First-principles data

According to ωB97M-V/C-PCM//B3LYP-D4, the aqueous oxidation of the Si-Ge bond of Si(GeH3)3-GeH3 (a cluster model of SiGe) by H2SO5 (3 further explicit waters, etchant at 1 mol/L, its parts already together, one-step oxidation) (remark: this method missed its lab check; probably too high, as this functional overestimates saddles with a long O-O bond) has a relative Gibbs energy of the TS referenced to separated reactants (Si-O forms, Ge-O forms, Si-Ge breaks, O-O breaks, 2 H transfers, 25 °C) of 152.6 kJ mol⁻¹.